Calculated properties

formula & space group & functional & result \\
\hline
Li₄BaCu₃F₁₂ & Im-3, cubic & r2SCAN+U & mean Bader effective charge QB of Li 0.92 e; mean Bader effective charge QB of Ba 1.71 e; mean Bader effective charge QB of Cu 1.41 e; mean Bader effective charge QB of F -0.80 e \\
CsSbS₂ & P2₁/c, monoclinic & r2SCAN+rVV10 & mean Bader effective charge QB of Cs 0.82 e; mean Bader effective charge QB of Sb 1.16 e; mean Bader effective charge QB of S -0.99 e \\
Sc4Sb2O & I4/mmm & DFT-r2SCAN & mean Bader effective charge QB of Sc 1.44 e; mean Bader effective charge QB of Sb -2.14 e; mean Bader effective charge QB of O -1.50 e \\
Ba₂AgZn & Amm2, orthorhombic & DFT-r2SCAN & mean Bader effective charge QB of Ba 1.04 e; mean Bader effective charge QB of Ag -1.18 e; mean Bader effective charge QB of Zn -0.89 e \\
MnSb3(PO4)4 & Pm & r2SCAN+U & mean Bader effective charge QB of Mn 1.86 e; mean Bader effective charge QB of Sb 2.16 e; mean Bader effective charge QB of P 3.87 e; mean Bader effective charge QB of O -1.49 e \\
K3Co2F7 & C2 & r2SCAN+U & mean Bader effective charge QB of K 0.89 e; mean Bader effective charge QB of Co 1.53 e; mean Bader effective charge QB of F -0.82 e \\
FeAgZn & P4/nmm, tetragonal & DFT-r2SCAN & mean Bader effective charge QB of Fe 0.07 e; mean Bader effective charge QB of Ag -0.15 e; mean Bader effective charge QB of Zn 0.08 e \\
SrLaTe₂ & P-3m1, trigonal & r2SCAN+rVV10 & mean Bader effective charge QB of Sr 1.46 e; mean Bader effective charge QB of La 1.51 e; mean Bader effective charge QB of Te -1.49 e \\